DFT results

crystal, symmetry, case, theory, remark, initial-state C 1s core-level shift ΔEB with respect to the perfect crystal for the atom at 3.9 Å from the defect centre [eV], initial-state C 1s core-level shift ΔEB with respect to the perfect crystal for the atom at 4.0 Å from the defect centre [eV], "carbon 1s initial-state core-level shift (CLS) in binding energy with respect to the pristine crystal, for the one atom with the lower value among 2 inequivalent types 4.1 Å from the center of the defect [eV]", initial-state C 1s core-level binding energy shift relative to the pristine crystal for an atom 4.1 Å from the defect center (higher value of 2 inequivalent site types at that distance) [eV]
4H-SiC, P63mc, "Cl on C's site next to N on C's site, 4H polytype, charge +2, on the C site with 4 Si at 1.88 to 1.90 Å", DFT (r2SCAN), such values missed their lab check, 1.02, 1.01, 0.60, 1.01